DFT results

r2SCAN meta-GGA predicts that Pt2IrRh5 (I4/mmm, tetragonal) has a compression modulus of 290 GPa.

r2SCAN meta-GGA predicts that AlBaSi (P-6m2, hexagonal) has a compression modulus of 52 GPa.

r2SCAN meta-GGA predicts that GaPt2Sb (P-6m2, hexagonal) has a compression modulus of 152 GPa.

r2SCAN meta-GGA gives Er5B2O6F9 (C2/c, monoclinic) a compression modulus of 137 GPa.

r2SCAN meta-GGA predicts that Pt3PdCo (C2/m, monoclinic) has a compression modulus of 228 GPa.

r2SCAN+rVV10 predicts that BiInTe2 (R3m) has a compression modulus of 27 GPa.

r2SCAN meta-GGA predicts that In6CuRh5 (P2/m, monoclinic) has a compression modulus of 156 GPa.

r2SCAN+rVV10 gives TiMgAg2Se4 (I-4, tetragonal) a compression modulus of 54 GPa.

r2SCAN meta-GGA gives Fe7Mn (I4/mmm, tetragonal) a compression modulus of 158 GPa.

r2SCAN meta-GGA predicts that Ga3Co4Mn (R-3m, rhombohedral) has a compression modulus of 168 GPa.

r2SCAN meta-GGA gives BeNaAs (P63/mmc, hexagonal) a compression modulus of 48 GPa.

r2SCAN+rVV10 gives GaNi3Te2 (P63/mmc, hexagonal) a compression modulus of 57 GPa.

r2SCAN+rVV10 predicts that C8H10N4Se2 (C2/c, monoclinic) has a compression modulus of 13 GPa.

r2SCAN meta-GGA gives PdYBa2O6 (Fm-3m, cubic) a compression modulus of 141 GPa.

r2SCAN meta-GGA gives Rb2Ge4O7 (P-3m1) a compression modulus of 55 GPa.

r2SCAN meta-GGA predicts that AlAg2SrSi (Imm2, orthorhombic) has a compression modulus of 70 GPa.